AlH2Cp adsorbed on Al-terminated RuAl(100); detailed balance with unit sticking on optB88-vdW//rev-vdW-DF2 (remark: the same calculation in rev-vdW-DF2 missed its lab check on binding energies); log10 of the rate constant for desorption in s⁻¹ at 200 °C: -7.6; log10 of the rate constant for desorption in s⁻¹ at 300 °C: -3.1; log10 of the rate constant for desorption in s⁻¹ at 400 °C: 0.0
SiHCl3/NbSi2(10-12) (Si-terminated); detailed balance with unit sticking on rev-vdW-DF2 (remark: this method missed its lab check on binding energies; some starts fell apart, so it may be short-lived); log10 of the rate constant for desorption in s⁻¹ at 200 °C: 12.3; log10 of the rate constant for desorption in s⁻¹ at 300 °C: 12.8; log10 of the rate constant for desorption in s⁻¹ at 400 °C: 13.2